First-principles data

PBEsol run on Ba3ScAlBi4 (Cm) finished: enthalpy of mixing ΔH_mix from the C2/m end members Ba₃Sc₂Bi₄ and Ba₃Al₂Bi₄ = -19.05 meV atom⁻¹